Sc2InTe (P63/mmc); DFT (LDA); density of electronic states g(E) within roughly 0.2 eV on either side of the Fermi level 0.657 states/eV per atom
ordered Ti₂Al₀.₅Ga₀.₅ (Cmmm), at the lattice parameters of V₄AlGa; DFT-r2SCAN; density of electronic states g(E) within roughly 0.2 eV on either side of the Fermi level 0.831 states/eV per atom
MgOSr₃ (Pm-3m); DFT-PBEsol; density of electronic states g(E) within roughly 0.2 eV on either side of the Fermi level 0.780 states/eV per atom
Fe₇InN₂ (P4/mmm); DFT (LDA); density of electronic states g(E) within roughly 0.2 eV on either side of the Fermi level 0.988 states/eV per atom; spin polarisation of the electronic states near the Fermi level -39.79 %; maximum local spin moment 2.767 Bohr magnetons
Fe₃MnNi₃Pt (Imm2), (001) in-plane biaxial strain of +1%; vdW-DF2; density of electronic states g(E) within roughly 0.2 eV on either side of the Fermi level 1.086 states/eV per atom; spin polarisation of the electronic states near the Fermi level -26.99 %; maximum local spin moment 3.051 Bohr magnetons
Cu₃Pd₄Sn₂ (C2/m); r2SCAN+D3(BJ)-ATM; density of electronic states g(E) within roughly 0.2 eV on either side of the Fermi level 0.266 states/eV per atom
SnV₂W₃ (Cmmm); DFT-PBEsol; density of electronic states g(E) within roughly 0.2 eV on either side of the Fermi level 0.631 states/eV per atom
AuPdV₂ (P4/mmm); DFT-HSE06; density of electronic states g(E) within roughly 0.2 eV on either side of the Fermi level 0.673 states/eV per atom; average Fermi velocity 3.953 10⁵ m/s; polycrystalline shear modulus in the Voigt-Reuss-Hill approximation 98.83 GPa; Hill-averaged Young's modulus 256.4 GPa; C11 287.2 GPa; C12 213.8 GPa
CoFe₃Si₄ (R3); MN15-L; density of electronic states g(E) within roughly 0.2 eV on either side of the Fermi level 0.414 states/eV per atom; spin polarisation of the electronic states near the Fermi level -38.27 %; maximum local spin moment 1.504 Bohr magnetons
TiNb2Ru4Al (R-3m), +2% biaxial strain in the (0001) plane; optB88-vdW; density of electronic states g(E) within roughly 0.2 eV on either side of the Fermi level 0.542 states/eV per atom
AlCo₃Mn₂ (Cmmm), +0.5% axial strain in the [001] direction; DFT-PBEsol; density of electronic states g(E) within roughly 0.2 eV on either side of the Fermi level 0.434 states/eV per atom; spin polarisation of the electronic states near the Fermi level 89.02 %; maximum local spin moment 2.646 Bohr magnetons; energy relative to the unstrained structure 0.139 meV/atom; uniaxial stress (+ tensile, − compressive) 0.926 GPa
F₆HgTc (C2/m), under +3.38% shear between [001] and [010]; rev-vdW-DF2 (remark: doubtful: the average over energy may be far from the value at the Fermi level itself, and can even change the other way); density of electronic states g(E) within roughly 0.2 eV on either side of the Fermi level 1.433 states/eV per atom
Bi₂FeNb₆ (P-62m), (11-20) in-plane biaxial strain of -4.5%; DFT-HSE06; density of electronic states g(E) within roughly 0.2 eV on either side of the Fermi level 0.563 states/eV per atom
GeNi₅ (C2/m), (100) in-plane biaxial strain of +2%; DFT-PBEsol; density of electronic states g(E) within roughly 0.2 eV on either side of the Fermi level 1.347 states/eV per atom; spin polarisation of the electronic states near the Fermi level -20.75 %; maximum local spin moment 0.155 Bohr magnetons; energy relative to the unstrained structure 9.636 meV/atom; average of the two in-plane principal stresses (tension taken as positive) 7.095 GPa
LaNiGa5 (P4/mmm); PBEsol+SOC; density of electronic states g(E) within roughly 0.2 eV on either side of the Fermi level 0.413 states/eV per atom
As₂BaSb (C2/m), under +6.75% shear between [010] and [100]; DFT (LDA); density of electronic states g(E) within roughly 0.2 eV on either side of the Fermi level 0.113 states/eV per atom
Au2CdGeSe2Te2 (Fmm2); DFT (LDA); density of electronic states g(E) within roughly 0.2 eV on either side of the Fermi level 0.142 states/eV per atom
hexagonal C40 Si₂Ti, +0.5% axial strain in the [1-100] direction; revTPSS; density of electronic states g(E) within roughly 0.2 eV on either side of the Fermi level 0.394 states/eV per atom
Ca₂CuFe₂ (Immm); DFT-HSE06 (remark: not the ground state; doubtful: it relaxed to a cell whose proportions differ from the given one's by over 8%); density of electronic states g(E) within roughly 0.2 eV on either side of the Fermi level 0.469 states/eV per atom; spin polarisation of the electronic states near the Fermi level -22.29 %; maximum local spin moment 3.312 Bohr magnetons
La3Cu2Cd4 (C2/m), on the lattice of La3Cu2Zn4; DFT-HSE06; density of electronic states g(E) within roughly 0.2 eV on either side of the Fermi level 0.669 states/eV per atom
AgAuV₆ (Pm-3); SG4; density of electronic states g(E) within roughly 0.2 eV on either side of the Fermi level 1.721 states/eV per atom
CSi₈Sn (R3m), P = 9 GPa; revTPSS; density of electronic states g(E) within roughly 0.2 eV on either side of the Fermi level 0.171 states/eV per atom
NTi (P-6m2), at the lattice parameters of MoN; DFT-PBEsol; density of electronic states g(E) within roughly 0.2 eV on either side of the Fermi level 0.615 states/eV per atom; average Fermi velocity 2.801 10⁵ m/s; spin polarisation of the electronic states near the Fermi level 34.91 %; polycrystalline shear modulus in the Voigt-Reuss-Hill approximation 151.8 GPa; Hill-averaged Young's modulus 372.5 GPa; C11 494.8 GPa [lab value: unstrained NTi (Fm-3m): Young's modulus = 345 GPa; unstrained NTi (cubic, Fm-3m): shear modulus = 192 GPa]
AgAu₂In₂Pd (R3m); MS-B86bl; density of electronic states g(E) within roughly 0.2 eV on either side of the Fermi level 0.388 states/eV per atom